First-principles data

formula  system  functional  remark  formation energy relative to Ru(s), HF(g) and H₂(g) [eV]  change in E_ads with respect to the pristine surface (positive = less strongly bound) [eV]
O-precovered Ru(0001) (11.8 O per nm²) with adsorbed RuF  slab area 1.02 × 10⁻¹⁴ cm² per cell  RPBE//rev-vdW-DF2  the same calculation in rev-vdW-DF2 missed its lab check on clean surfaces  1.24  0.98